{"formula": "In8P3Sb5", "sg": "Cm", "case": "Cm order with 42% unlike pairs", "xc": "PET-OMat-S (machine-learned potential)", "energy relative to the Cm ordering with 54% unlike pairs [meV atom⁻¹]": 5.059}
{"formula": "YSc2GaN4", "sg": "P1", "case": "Cm order with 46% unlike pairs", "xc": "PBEsol", "remark": "doubtful: it relaxed to a cell whose proportions differ from the given one's by over 8%", "energy relative to the Cm ordering with 54% unlike pairs [meV atom⁻¹]": 20.97}
{"formula": "Cu₂CaSiSe₃Te", "sg": "Ama2", "xc": "r2SCAN", "remark": "doubtful: it includes the strain energy of another functional's geometry", "energy relative to the Cm ordering with 54% unlike pairs [meV atom⁻¹]": 8.760}
{"formula": "Hg₂CdZn₂Se₂Te₃", "sg": "P1", "case": "P1 order with 54% unlike pairs", "xc": "PET-OMAD-S (machine-learned potential)", "energy relative to the Cm ordering with 54% unlike pairs [meV atom⁻¹]": 0.867}